DFT results

MoPtPd in No. 44 by r2SCAN-L => density of states N(E) averaged over approximately EF ± 0.2 eV 0.679 states/eV per atom, ⟨vF⟩ 4.598 10⁵ m/s
(010) V3C surface in No. 63, film thickness 12.6 Å by DFT (r2SCAN) => density of states N(E) averaged over approximately EF ± 0.2 eV 0.730 states/eV per atom
(100) CaRuCuSi2 surface in No. 119, film thickness 8.0 Å by r2SCAN+SOC => density of states N(E) averaged over approximately EF ± 0.2 eV 0.566 states/eV per atom
(10-11) Sc2Hf3N4 surface in No. 164, film thickness 10.8 Å by HSE12s => density of states N(E) averaged over approximately EF ± 0.2 eV 0.261 states/eV per atom